First-principles data

## Be substituted at the Ru position in non-crystalline Ru$_{37}$Ta$_{37}$N$_{26}$, mean over sites
DFT (r2SCAN) results
remark: not checked against measurements; a learned potential made the glass; only 1 site gave a value; sites were chosen for an easy hop of the host's atom
binding energy of the solute–V_Ru pair at neighbouring sites (positive = bound): 0.49 eV
vacancy-assisted diffusion activation energy measured from the Ru self-diffusion value (difference of migration barriers, less the binding to the vacancy): -1.31 eV

## P substituted at the Ru position in non-crystalline Ru$_{50}$Ti$_{50}$, mean over sites
RPBE on r²SCAN geometries results
remark: not checked against measurements; a learned potential made the glass; sites were chosen for an easy hop of the host's atom
binding energy of the solute–V_Ru pair at neighbouring sites (positive = bound): 0.07 eV
hopping barrier to a neighbouring vacant Ru site: 0.42 eV

## Ga substituted at the Ru position in non-crystalline Ru$_{72}$B$_{28}$, mean over sites
PBEsol on r²SCAN geometries results
remark: not checked against measurements; a learned potential made the glass; some hops differ from the host atom's; sites were chosen for an easy hop of the host's atom
binding energy of the solute–V_Ru pair at neighbouring sites (positive = bound): 0.29 eV

## Y substituted at the Ru position in non-crystalline Ru$_{50}$Ta$_{50}$, mean over sites
DFT (r2SCAN) results
remark: not checked against measurements; a learned potential made the glass; only 1 site gave a value; sites were chosen for an easy hop of the host's atom
binding energy of the solute–V_Ru pair at neighbouring sites (positive = bound): 0.73 eV